We ran PBE0-D3(BJ)//ωB97X-D3(BJ) on the gas-phase dissociation nPrNH2 → nPr + NH2 (parent molecule: propylamine) (remark: not checked against measurements) and found that its BDE at 0 K is 3.50 eV. We ran LAK on r2SCAN geometries on a Zn atom (bonded to 4 O at 1.92 to 2.09 Å) in amorphous InGaZnO₄ generated with a cooling rate of 270 K/ps (quenched, defect-free, sample ID 2) (remark: such values missed their lab check; a learned potential made the glass; the sign means little, as η is near 1) and found that its C_Q(⁶⁷Zn) is 23.7 MHz. We ran r2SCAN+rVV10 on the reaction Si-C + HF → Si-F + H-C of one molecule with one Si-C bond in SiOCN (amorphous, 11 at% H, model formula Si₄₀O₄₀N₁₈C₁₀H₁₄) (at one 1.98 Å bond picked for a low transition state, with the attacked Si bonded to 2 O, 1 N and 1 C, and the leaving C to 2 H and 2 Si at angles of 97°, 109° and 140° to the bond, in the product) (remark: the glass is a bond-switching model) and found that its QTAIM charge of the attacked Si center is 3.24 e, its QTAIM charge of the leaving C atom is -0.78 e, its partial charge (Bader) on the molecule's F is -0.85 e and its Bader charge on the transferred H atom is 0.06 e. We ran PBEsol + Boltzmann transport with a constant mean free path on YPtP (P6̄m2) (at the r2SCAN equilibrium geometry) (remark: not checked against measurements) and found that its [ρ(B) − ρ(0)]/ρ(0) (orbital, B ⊥ J, mean of three axes, Bλ = 100 T nm) is 0.24 %, its [ρ(B) − ρ(0)]/ρ(0) (orbital, B ⊥ J, mean of three axes, Bλ = 1000 T nm) is 12 %, its longitudinal orbital MR ratio [ρ(B) − ρ(0)]/ρ(0) at Bℓ = 100 T nm, three-axis mean is 0.037 % and its longitudinal orbital MR ratio [ρ(B) − ρ(0)]/ρ(0) at Bℓ = 1000 T nm, three-axis mean is 2.2 %. When the reaction Ir(C2H4)2(Cp)* → Ir(cyclo[CCHCHCHCH])(C2H4)2* + H* on Si-terminated IrSi(011) (axes b < a < c) is calculated with RPBE//rev-vdW-DF2 (remark: this method puts whole depositions too far uphill; an adsorbed state has a lower form, perhaps behind a barrier), the ΔE of reaction with adsorbates at infinite separation is -0.90 eV. We ran r2SCAN-D4/SMD//B3LYP-D4 on the aqueous cleavage of the Si-Cl bond of Si(OSiH3)3-Cl (a cluster model of SiO2 with leftover Cl) by F⁻ (3 further explicit waters, etchant at 1 mol/L, associative path) (remark: this method missed its lab check) and found that its Gibbs energy change ΔG for forming the prereaction complex from the separated reactants at 25 °C is 40.6 kJ/mol, its ΔGIM relative to the sum of the isolated reactants (adduct intermediate, T = 25 °C) is -2.2 kJ/mol, its Gibbs free energy change ΔG on going from the separated reactants to the second TS (Si–Cl scission) at 25 °C is 10.0 kJ/mol and its G_rel of the product complex (25 °C, reference: infinitely separated reactants) is -47.4 kJ/mol. When anion dissociation (GaCl(OH)₂⁻ → Ga(OH)₂ + Cl⁻, gas phase) is calculated with ωB97M-V//ωB97X-D3(BJ) (remark: not checked against measurements), the dissociation energy at 0 K is 1.74 eV. When the aqueous cleavage of the Si-Si bond of Si(OSiH3)(SiH3)(OH)-SiH3 (a cluster model of silicon with oxygen) by HF (3 further explicit waters, etchant at 1 mol/L, associative path) is calculated with PBE0-D3(BJ)/SMD//B3LYP-D4 (remark: this method missed its lab check; the change with temperature is unreliable), the log10 of the Eyring rate constant per bond (s⁻¹) at 80 °C and 1 M etchant is -0.1.